Task: estimate the mBEEF result for CsCaAs (No. 129).
Answer: electron effective mass 0.27 m₀

Task: estimate the PBEsol result for Ga₃Al₂BP₆ (No. 156).
Answer: electron effective mass 0.23 m₀

Task: estimate the BEEF-vdW result for MgCd₂ZnTe₄ (No. 8).
Answer: electron effective mass 0.09 m₀

Task: estimate the r²SCAN result for CsAgBr₂ (No. 166).
Answer: electron effective mass 0.32 m₀